First-principles data

Calculations on Ca$_3$Pd$_4$Ga$_4$ (I$\bar{4}$3m, #217) with r2SCAN yield an abs(C$_Q$) for Pd of 24.1 MHz, a highest zero-field quadrupole resonance frequency of the Pd nuclei of 7.24 MHz, an electric field gradient (EFG) V$_{zz}$ at gallium nuclei of -8.89 ×10²¹ V/m², an EFG asymmetry (Ga) of 0.00, an abs(C$_Q$) for Ga of 36.8 MHz and a highest zero-field quadrupole resonance frequency of the Ga nuclei of 18.4 MHz.